At the hybrid DFT (HSE06) level, the point defect Pt_Pd in orthorhombic Cs2PdH2 (Pnnm, orthorhombic) (site fraction 1/6) shows a calculated largest gap near EF of 2.564 eV and a calculated energy of the lowest unoccupied state relative to the highest occupied state of 2.564 eV. At the hybrid DFT (HSE06) level, the point defect Pt_Ge in hexagonal GeSb4Te7 (P-3m1, trigonal) (site fraction 1/4) shows a calculated largest gap near EF of 0.207 eV and a calculated energy of the lowest unoccupied state relative to the highest occupied state of 0.000 eV. In experiments on GeSb4Te7 (amorphous), the optical gap is 0.5 eV (film, optical transmission). According to DFT (r2SCAN), the point defect Y_La in rhombohedral Ba2LaRuO6 (R-3, rhombohedral) (site fraction 1/4) (remark: not the ground state) has a calculated largest gap near EF of 0.867 eV and a calculated energy of the lowest unoccupied state relative to the highest occupied state of 0.867 eV. According to DFT-PBEsol, the neutral point defect S_Se (site 2 of 3) in rhombohedral Mg2Pb5S4Se3 (R3m, rhombohedral) (42-atom host supercell) (remark: doubtful: it relaxed to a cell whose proportions differ from the given one's by over 8%) has a calculated largest gap near EF of 0.246 eV and a calculated energy of the lowest unoccupied state relative to the highest occupied state of 0.246 eV. According to hybrid DFT (HSE06), the point defect S_O (4-fold site) in trigonal BaCa2MgSi2O8 (P-3, trigonal) (S doping level: 4.17%) has a calculated largest gap near EF of 6.106 eV and a calculated energy of the lowest unoccupied state relative to the highest occupied state of 6.106 eV. According to DFT-PBEsol, the point defect Pt_Zn in rock-salt ZnO (site fraction 1/27) has a calculated largest gap near EF of 0.266 eV and a calculated energy of the lowest unoccupied state relative to the highest occupied state of 0.266 eV. In the lab, undoped ZnO (phase not stated) shows a band gap of 3.37 eV (bulk literature value). According to r2SCAN50, a vanadium-for-Ta substitution in monoclinic Mn2Ta2O7 (C2/m, monoclinic) (site fraction 1/6) (remark: not the ground state) has a calculated largest gap near EF of 6.899 eV, a calculated energy of the lowest unoccupied state relative to the highest occupied state of 6.899 eV, a total spin moment ms of the cell of 30 Bohr magnetons and a largest local spin magnetic moment μ_spin of 4.480 Bohr magnetons. At the hybrid DFT (HSE06) level, triclinic Cd5ZnSe6 (P1, triclinic) shows a calculated largest gap near EF of 1.589 eV and a calculated energy of the lowest unoccupied state relative to the highest occupied state of 1.589 eV. According to hybrid DFT (HSE06), Ni substituting for Cu in CuPN2 (I-42d) (1 in 16) has a calculated largest gap near EF of 2.829 eV, a calculated energy of the lowest unoccupied state relative to the highest occupied state of 2.829 eV, a total spin moment ms of the cell of 1 Bohr magnetons and a largest local spin magnetic moment μ_spin of 0.930 Bohr magnetons. At the hybrid DFT (HSE06) level, Se substituting for Ge in MgGeP2 (I-42d) (12.5% Se) shows a calculated largest gap near EF of 0.756 eV and a calculated energy of the lowest unoccupied state relative to the highest occupied state of 0.756 eV. As measured, undoped MgGeP2 (sphalerite, F-43m) has a band gap of 2.0 eV. According to DFT (r2SCAN), the point defect Ag_Zr in tetragonal ZrO2 (Ag doping level: 6.25%) has a calculated largest gap near EF of 3.172 eV and a calculated energy of the lowest unoccupied state relative to the highest occupied state of 0.478 eV. When undoped ZrO2 (tetragonal, P42/nmc) is measured, the band gap is 5.8 eV. According to DD-RSH-CAM, scheelite-type BaWO4 (I41/a) has a calculated largest gap near EF of 8.085 eV and a calculated energy of the lowest unoccupied state relative to the highest occupied state of 8.085 eV. According to revPBE0, trigonal In5GaSe3S3 (P3m1, trigonal) has a calculated largest gap near EF of 1.996 eV and a calculated energy of the lowest unoccupied state relative to the highest occupied state of 1.996 eV. According to ωB97X, cubic PbPo (Fm-3m, cubic) has a calculated largest gap near EF of 4.018 eV and a calculated energy of the lowest unoccupied state relative to the highest occupied state of 4.018 eV. At the DFT (r2SCAN) level, the point defect Ge_P in monoclinic SrTiP2O8 (C2/c, monoclinic) (site fraction 1/8) shows a calculated largest gap near EF of 2.551 eV and a calculated energy of the lowest unoccupied state relative to the highest occupied state of 0.565 eV. In experiments on undoped SrTiP2O8 (phase not stated), the optical gap is 3.6 eV (UV absorption edge, UV-Vis absorption). According to DD-PBE0, the point defect Bi_Te (site 4 of 8) in monoclinic Mg3Cd5Te8 (Pm, monoclinic) (site fraction 1/16) has a calculated largest gap near EF of 0.790 eV, a calculated energy of the lowest unoccupied state relative to the highest occupied state of 0.000 eV, a total spin moment ms of the cell of 1 Bohr magnetons and a largest local spin magnetic moment μ_spin of 0.300 Bohr magnetons. At the optB86b-vdW level, the point defect Ag_Sn in rhombohedral CdSnO3 (Ag doping level: 12.5%) shows a calculated largest gap near EF of 0.831 eV and a calculated energy of the lowest unoccupied state relative to the highest occupied state of 0.000 eV. Experimentally, undoped CdSnO3 (ilmenite, R-3) has a band gap of 3.07 eV. According to r2SCAN+rVV10, the neutral point defect V_Cd (site 4 of 5) in trigonal Cd5HgSeTe5 (P3m1, trigonal) (36-atom host supercell) has a calculated largest gap near EF of 0.506 eV and a calculated energy of the lowest unoccupied state relative to the highest occupied state of 0.000 eV. At the B3LYP level, Fe substituting for Co in Mg2CoH5 (P4/nmm) (1 in 8) shows a calculated largest gap near EF of 1.398 eV, a calculated energy of the lowest unoccupied state relative to the highest occupied state of 1.398 eV, a total spin moment ms of the cell of 1 Bohr magnetons and a largest local spin magnetic moment μ_spin of 0.655 Bohr magnetons. Measurements on undoped Mg2CoH5 (P4/nmm) find a band gap of 2.0 eV (empty Mg p-states to valence band edge, X-ray absorption and emission). At the DD-RSH-CAM level, the neutral point defect V_Na (site 1 of 2) in monoclinic Na2ZnO2 (P21/c, monoclinic) (40-atom host supercell) (remark: doubtful) shows a calculated largest gap near EF of 2.462 eV. At the hybrid DFT (HSE06) level, W substituting for V in tetragonal zircon BiVO4 (I41/amd) (1 in 6) shows a calculated largest gap near EF of 2.787 eV, a calculated energy of the lowest unoccupied state relative to the highest occupied state of 0.000 eV, a total spin moment ms of the cell of 1 Bohr magnetons and a largest local spin magnetic moment μ_spin of 0.504 Bohr magnetons. At the hybrid DFT (HSE06) level, SiGe (P4122) shows a calculated largest gap near EF of 0.975 eV and a calculated energy of the lowest unoccupied state relative to the highest occupied state of 0.975 eV. Experiment gives Si0.5Ge0.5 (alloy, amorphous) an optical gap of 1.45 eV (film, hydrogenated a-Si,Ge:H, about 50 at.% Ge, glow discharge, Tauc plot). At the hybrid DFT (HSE06) level, the point defect Cd_Hg (site 2 of 2) in tetragonal Hg2SiTe4 (I-4, tetragonal) (site fraction 1/10) shows a calculated largest gap near EF of 1.339 eV and a calculated energy of the lowest unoccupied state relative to the highest occupied state of 1.339 eV. At the hybrid DFT (HSE06) level, the point defect Ge_P in rhombohedral BaNi2P2O8 (R-3, rhombohedral) (site fraction 1/8) (remark: not the ground state) shows a calculated largest gap near EF of 4.309 eV, a calculated energy of the lowest unoccupied state relative to the highest occupied state of 0.477 eV, a total spin moment ms of the cell of 15 Bohr magnetons and a largest local spin magnetic moment μ_spin of 1.733 Bohr magnetons.